| Formula | Space group | Functional | Result |
|---|---|---|---|
| CaSi2O5 | P-1 | r2SCAN | mean Bader charge on calcium atoms 1.63 e; mean Bader charge on silicon atoms 3.33 e; mean Bader charge on oxygen atoms -1.66 e |
| LiAsF6·3H2O | P6_3mc | r²SCAN+rVV10 shifted to the HSE06 gap | refractive index in the long-wavelength limit 1.42; high-frequency dielectric constant 2.02; RI at 589 nm 1.43; long-wavelength Δn 0.026; Δn(589 nm) 0.026; V_d 99 |